Task: estimate the DFT (PBEsol) result for KCsLiVTe4 (space group I-4).
Answer: formation energy from the elements -0.62 eV per atom

Q: What does r2SCAN meta-GGA give for AuBiCa2 (space group Fm-3m)?
A: The average volume per atom is 27.3 A^3/atom.

Task: estimate the PET-MAD-S 1.6 (machine-learned potential) result for Zr3NbN4 (space group Pm-3m) (remark: doubtful: the cell and its end members may not have kept one structure).
Answer: energy of mixing ΔE_mix (reference states: ZrN and NbN, both in space group Fm-3m) 23.83 meV per atom

Q: What does HSE06 hybrid DFT give for PbGe9 (space group I-4m2)?
A: The average volume per atom is 24.5 A^3/atom.